DFT results

* AgBaSbSe3 (P2_1/m): SevenNet-l3i5 (machine-learned potential) (remark: without LO-TO splitting) highest zone-center phonon 164 cm-1